Simulation summary

monoclinic HfO2, substitutional As on the O site, O site in a shell of 3 Hf, mean radius 2.08 Å, charge states 0 and -1 with net moments of 1 μB and 0 μB respectively; r2SCAN (remark: one charge is never the lowest (negative U); such values missed their lab check); relaxation energy (charge 0, from the geometry of charge -1): 0.87 eV; Huang Rhys factor (charge 0, from the geometry of charge -1): 23; effective phonon energy (charge 0, along the 0/-1 configuration coordinate): 30 meV; relaxation energy (charge -1, from the geometry of charge 0): 0.89 eV; Huang Rhys factor (charge -1, from the geometry of charge 0): 23; effective phonon energy (charge -1, along the 0/-1 configuration coordinate): 31 meV